Calculated properties

The (001) surface plane of Au2Hf (No. 139) (Au-terminated, with Hf beneath) was studied in r²SCAN, where its Au surface-atom displacement along the outward normal, referenced to the slab center equals -0.03 angstrom.

Within r2SCAN with HSE06 band edges, a zinc antisite on the silver site in silver zinc phosphate (No. 4) (2a site at x = 0.04, y = 0, z = -0.0, in equilibrium with the competing phases the host would decompose into) is found to have a charge-state +1 formation energy (EF at the VB maximum) of -1.00 eV and a charge-state -1 formation energy (EF at the VB maximum) of 6.36 eV.

LaHP2O7·3H2O (Aea2) was studied in r2SCAN+rVV10, where its energy above hull (E_hull) equals 19 meV per atom, its cohesive energy equals 4.78 eV atom⁻¹ and its density ρ equals 2.93 g cm⁻³.

Within r2SCAN with HSE06 band edges, a selenium vacancy defect in Al4CdAs4Se (No. 160) (remark: further charges may be stable) is found to have a ZPL for capture of a valence-band hole (initial charge state -1) of 1.72 eV, an E_rel (h⁺ capture at q = -1) of 0.36 eV, a mean energy of the phonons coupled to hole capture by a centre of charge -1 of 18 meV, a lower bound to the Huang-Rhys S factor for hole capture at a centre in charge state -1 of 20.0, a classical energy barrier for hole capture by multiphonon emission at charge -1 of 1.29 eV and an emission peak energy for radiative hole capture in charge state -1 of 1.36 eV.